TM run on Al4NPAs2 in No. 111 finished: volume = 18.2 Å³ per atom
PET-OMAD-S (machine-learned potential) run on intermetallic VRu2Zn in No. 123, under an applied pressure of 4 GPa finished: volume = 12.8 Å³ per atom
r2SCAN run on NaAgSe (sodium silver selenide) in No. 67 (remark: doubtful: it relaxed to a cell whose proportions differ from the given one's by over 8%) finished: volume = 27.1 Å³ per atom
LDA run on intermetallic AlZr2Sn in No. 139 finished: volume = 19.5 Å³ per atom
HSE06+D3(BJ) run on MgBiSbF12 in No. 1 finished: volume = 13.7 Å³ per atom
PET-MAD-S 1.6 (machine-learned potential) run on ordered CuGaS0.5Te1.5 in No. 5, (001) plane strained biaxially by +1% finished: volume = 25.2 Å³ per atom
HSE06 run on MgCa4O5 (magnesium calcium oxide) in No. 87 finished: volume = 13.0 Å³ per atom
PBEsol run on InAl2NSb2 in Cm finished: volume = 22.2 Å³ per atom
PBEsol run on NbVF6 in I4/mmm, +4.5% biaxial strain in the (001) plane finished: volume = 17.1 Å³ per atom
SevenNet-l3i5 (machine-learned potential) run on La3FeO (lanthanum iron oxide) in No. 221 finished: volume = 25.1 Å³ per atom
PET-MAD-S 1.6 (machine-learned potential) run on Ge2Sn2Si3C in No. 38 finished: volume = 21.4 Å³ per atom
r2SCAN run on Sc2Se2Te in Immm finished: volume = 27.0 Å³ per atom
PET-OMat-S (machine-learned potential) run on InGa5N4As2 in P1 finished: volume = 15.8 Å³ per atom
HSE06 run on ZnIn2S2Se2 in P1, at 2 GPa finished: volume = 24.8 Å³ per atom
Stillinger-Weber (force field) run on Zn7S2Te5 in No. 160 finished: volume = 25.9 Å³ per atom
OFR2 run on intermetallic Mo3Rh2Pt in No. 123 finished: volume = 14.6 Å³ per atom
HSE06 run on HfZrCSb in P63mc finished: volume = 17.5 Å³ per atom
LDA run on Cd2MnI5Cl in No. 8, -3% uniaxial strain parallel to [100] finished: volume = 29.6 Å³ per atom
LDA run on NaPbIrH6 in F-43m finished: volume = 10.8 Å³ per atom
PET-OMat-S (machine-learned potential) run on intermetallic WPd3In2 in No. 123 finished: volume = 17.0 Å³ per atom
MACE-MPA-0 (machine-learned potential) run on intermetallic AgNi2Co3 in No. 123 finished: volume = 12.2 Å³ per atom
rVV10 run on Pb3Zn3TeSe5 in No. 8 finished: volume = 30.6 Å³ per atom
r2SCAN+D3(BJ) run on Si2Sb2TeSe5 in P1, at 3 GPa finished: volume = 25.1 Å³ per atom
LDA run on Sn3Ge2Si in P3m1 finished: volume = 26.8 Å³ per atom
PET-OMAD-S (machine-learned potential) run on Cd3SnSe4 (cadmium tin selenide) in No. 121 finished: volume = 30.3 Å³ per atom
r2SCAN run on RaBe2P2 in I4/mmm finished: volume = 18.9 Å³ per atom
PBEsol run on CsNa2BiBr6 (cesium sodium bismuth bromide) in No. 146, (0001) plane strained biaxially by +1.2% finished: volume = 35.2 Å³ per atom
vdW-DF2 run on Ar in Pm-3n finished: volume = 37.9 Å³ per atom
vdW-DF2 run on SrPb4Se2S3 in No. 71 finished: volume = 30.8 Å³ per atom
HSE06 run on intermetallic Sr2PtAl in No. 160, +1% uniaxial strain parallel to [11-20] finished: volume = 34.4 Å³ per atom
PET-MAD-S 1.6 (machine-learned potential) run on CsBrF2 in No. 194 finished: volume = 30.9 Å³ per atom
PBEsol run on CdZnSSe in P-4m2 finished: volume = 23.4 Å³ per atom